Crystal & Symmetry & Case & Method & Remark & Result \\
\hline
amorphous Ni48Zr27P25 & - & - & r²SCAN & a learned potential made the glass; the density missed its lab check & mean coordination by solid-angle shells 11.157; mean bond length by solid-angle shells 2.667 Å \\
InNbO4 & C2/m & O vacancy, site 4i at 0.13 0 0.99 & r2SCAN with HSE06 band edges & - & unpaired electron number in the q = -2 state 2 \\
Nb$_{3}$IrPt$_{2}$ & P4/mmm, No. 123 & - & r²SCAN & - & electric field gradient V$_{zz}$ at Ir 1.78 ×10²¹ V/m²; η of the EFG at Ir 0.00; magnitude of the Ir quadrupole coupling constant 35.2 MHz; highest Ir NQR frequency 17.6 MHz; electric field gradient V$_{zz}$ at Pt -11.0 ×10²¹ V/m²; η of the EFG at Pt 0.00 \\
Ca$_{2}$Ta$_{2}$O$_{7}$ & C2/m, No. 12 & Ca self-interstitial (Ca$_\text{i}$), optimal growth conditions for forming the defect & r2SCAN with HSE06 band edges & further charges may be stable & defect formation energy E^f for a mid-gap Fermi level -0.36 eV \\
CaHfTi$_{2}$O$_{7}$ & P$\bar{1}$, No. 2 & Nb-for-Ti substitution (NbTi), 2i site, fractional coordinates 0.13, 0.88, 0.25, growth regime where this defect forms most readily & r2SCAN with HSE06 band edges & - & E$_{form}$ at the VBM (q = +1) -3.44 eV; E$_{form}$ at the VBM (q = 0) 0.48 eV; E$_{form}$ at the VBM (q = -1) 4.67 eV \\
HfFeP & Pnma, No. 62 & - & r²SCAN & - & stabilization energy of the best altermagnetic state over the best competing magnetic state 25 meV per magnetic atom \\
La6WO12 & R-3 & interstitial W, in the growth that favours it most & r2SCAN with HSE06 band edges & further charges may be stable & E$_{form}$ at the VBM (q = 0) 4.73 eV \\
MgIrGa & I4mm, No. 107 & 193Ir Mössbauer resonance & r²SCAN & - & nuclear quadrupole splitting of Ir -2.42 mm/s; electric field gradient V$_{zz}$ at Ir -15.7 ×10²¹ V/m²; η of the EFG at Ir 0.00 \\
Fm-3m PbSe(111) on P41212 TeO2(110) & - & - & r2SCAN+rVV10 with HSE06 band edges & this method missed its lab check & CBO (PbSe − TeO$_{2}$) -1.71 eV \\
Y$_{2}$FeNiSi$_{4}$ & Amm2, No. 38 & - & r²SCAN & - & Neel temperature 145 K; mean-field ordering temperature 197 K; Curie–Weiss θ -175 K; spin-wave bandwidth 84 meV; maximum magnon velocity 45 km/s \\
TiGe$_{2}$(010) deposited on AuSn(0001) & - & - & r2SCAN+rVV10 & - & work of interfacial separation 1.62 J m-2; work function of TiGe$_{2}$ minus that of AuSn 0.57 eV \\
R-3m GeSb2Te4(0001) on C2/c Ta2O5(100) & - & - & r2SCAN+rVV10 with HSE06 band edges & this method missed its lab check & CBO (GeSb$_{2}$Te$_{4}$ − Ta$_{2}$O$_{5}$) -0.25 eV \\
KV2O4(IO3)3 & Ima2 & on the r2SCAN structure & evGW0 & - & calculated band-gap energy 3.53 eV \\
Cu2HgSnTe2Se2 & C2 & - & GW (G₀W₀@HSE06) & - & calculated minimum vertical gap between the valence and conduction bands 0.45 eV \\
Ba$_{3}$Np$_{2}$O$_{4}$N$_{3}$ & P$\bar{1}$, No. 2 & - & r²SCAN & - & calculated band-gap energy 0.98 eV \\
ordered Ge$_{0.1875}$Si$_{0.8125}$ & P1, No. 1 & - & r2SCAN + spin-orbit coupling & The undoped crystal's own electrons and holes change the coefficient by 10 μV/K or more up to 10¹⁹ per cm³ at 900 K, and the second set's often at heavier doping and lower temperature too. Those values hang on the gap, and on giving electrons and holes the same relaxation time. r2SCAN usually makes a gap too narrow. HSE06 gives these bands a gap of 1.06 eV & S (undoped, τ ∝ 1/DOS, 900 K) 83 μV/K \\